We ran r2SCAN meta-GGA on LaZn2Al6 (P4/mmm) and found that its volume per atom is 18.2 Å³/atom.

When GdBiCr2O8 (Imm2) is calculated with r2SCAN+U, the volume per atom is 13.9 Å³/atom.

We ran r2SCAN meta-GGA on Mg4Ag5 (P63/mcm) and found that its volume per atom is 18.1 Å³/atom.

When YMg2Ga (P4/mmm) is calculated with r2SCAN meta-GGA, the volume per atom is 22.3 Å³/atom.

When ordered K0.5NaLi0.5RhO3 (C2/m) is calculated with r2SCAN meta-GGA, the volume per atom is 11.3 Å³/atom.

When Sc4FeGa12 (Im-3m) is calculated with r2SCAN meta-GGA, the volume per atom is 16.7 Å³/atom.

When MnCo3Ga2 (P-3m1) is calculated with r2SCAN meta-GGA, the volume per atom is 11.6 Å³/atom.

When Sr2PuZrN4 (P2/m) is calculated with r2SCAN meta-GGA, the volume per atom is 15.5 Å³/atom.

We ran r2SCAN meta-GGA on Sc12Co6Sn (Im-3) and found that its volume per atom is 19.1 Å³/atom.

We ran r2SCAN meta-GGA on W2Mn3Si (R-3m) and found that its volume per atom is 12.7 Å³/atom.

When SrNi2Si2 (Cmcm) is calculated with r2SCAN meta-GGA, the volume per atom is 18.0 Å³/atom.

When Ag6ZnSb (P-1) is calculated with r2SCAN meta-GGA, the volume per atom is 18.8 Å³/atom.